compound  space group  system  functional  remark  configurational energy relative to the ordered R3 structure containing 25% unlike pairs [meV atom⁻¹]
In$_{2}$GaAlS$_{6}$  R3  R3 configuration, 88% heteroatomic pairs  PBE+D2  doubtful: it includes the strain energy of another functional's geometry  18.99
Li2TaNbO6  R3  R3 order with 100% unlike pairs  DFT (PBE)  -  -29.30